crystal & case & method & remark & dissociation energy at 0 K [eV] \\
\hline
the gas-phase dissociation WF5(NH2)⁺ → WF4(NH2) + F⁺ & - & ωB97M-V//ωB97X-D3(BJ) & not checked against measurements & 11.42 \\
gas-phase dissociation Nb(OEt)⁺ → Nb⁺ + OEt & - & ωB97M-V//ωB97X-D3(BJ) & not checked against measurements; unsure, as CCSD(T) disagrees; an atom's spin-orbit lowering may be too small; a structure keeps a stray imaginary mode & 4.72 \\
the gas-phase dissociation AlMe2Cl⁻ → AlMeCl⁻ + CH3 & - & ωB97M-V//ωB97X-D3(BJ) & not checked against measurements & 2.25 \\
gas-phase dissociation of the loosely bound CH₃I⁻ complex into CH₂I⁻ and H & - & ωB97M-V//ωB97X-D3(BJ) & not checked against measurements & 3.89 \\
the gas-phase dissociation YCl2Br⁺ → YClBr⁺ + Cl & - & ωB97M-V//ωB97X-D3(BJ) & not checked against measurements & 1.73 \\
gas-phase dissociation Si(OMe)3(OCH2CF3)⁺ → Si(OMe)3 + OCH2CF3⁺ (rearranged) & - & ωB97M-V//ωB97X-D3(BJ) & not checked against measurements & 3.52 \\
fragmentation of gas-phase SiF(SH)⁺ to SH⁺ and neutral SiF & - & ωB97M-V//ωB97X-D3(BJ) & not checked against measurements & 4.78 \\
the gas-phase dissociation Ga(O)Me⁺ → GaMe⁺ + O & - & ωB97M-V//ωB97X-D3(BJ) & not checked against measurements & 2.90 \\
the gas-phase dissociation Ir(hfac)⁻ → Ir⁻ + hfac & hfac: hexafluoroacetylacetonato & ωB97M-V//ωB97X-D3(BJ) & not checked against measurements; spin-contaminated & 3.71 \\
gas-phase dissociation Ru(EtCp)Et(CO)⁺ → Ru(EtCp)(CO) + C2H5⁺ & - & ωB97M-V//ωB97X-D3(BJ) & not checked against measurements & 4.04 \\
gas-phase dissociation SiMe(OH)3⁺ → Si(OH)3⁺ + CH3 & - & ωB97M-V//ωB97X-D3(BJ) & not checked against measurements & 0.88 \\
dissociation of NiCl₂⁻ into NiCl and Cl⁻ in the gas phase & - & ωB97M-V//ωB97X-D3(BJ) & not checked against measurements; an electronic state is unsure & 3.11 \\